DFT results

Within DFT (PBE), WZ indium(III) phosphide (+4.5% [0001] uniaxial strain) is found to have a strain energy Es of 16.68 meV per atom and a uniaxial stress (tension positive) of 4.565 GPa.
Within hybrid DFT (HSE06), Cr₄AlAuS₈ in F4̄3m, cubic (ISPIN = 1) (remark: doubtful: it includes the strain energy of another functional's geometry) is found to have a ΔE vs. ferromagnetic start of 2261 meV per Cr atom.
Mo2SSe3 in Imm2 (+2% biaxial strain in the (010) plane) was studied in r2SCAN+D3(BJ), where its effective mass of electrons equals 0.61 m_0.
Within HSE06@PBE, Al₃Ga₂Sb₅ in Imm2, orthorhombic ((100) biaxial strain, ε = -2.25%) is found to have a theoretical Eg of 1.15 eV.
Pt₃S₂Se₄ in C2/m, monoclinic ((001) biaxial strain, ε = -2.4%) was studied in PET-MAD-S 1.6+D3(BJ) (machine-learned potential), where its lowest q = 0 optical phonon frequency ν_opt (minus sign if imaginary) equals 85.31 1/cm.
Within rev-vdW-DF2, Sc₂Ge₂Te₅ in P3̄m1, trigonal (+0.5% [112̄0] uniaxial strain) is found to have a strain energy Es of 0.131 meV per atom and a uniaxial stress (tension positive) of 0.327 GPa.
As measured, GaAs0.6Sb0.4 (alloy, F-43m) has a band gap of 0.95 eV (298 K, E0 transition; flash-evaporated films and bulk samples, optical measurement). Within DFT (PBEsol), Ga₅As₃Sb₂ in R3m, rhombohedral ((112̄0) biaxial strain, ε = +1.2%) is found to have a theoretical Eg of 0.00 eV.
HgPbSeTe in R3m, rhombohedral was studied in SCAN (remark: doubtful: it includes the strain energy of another functional's geometry), where its enthalpy of formation equals -0.23 eV/atom.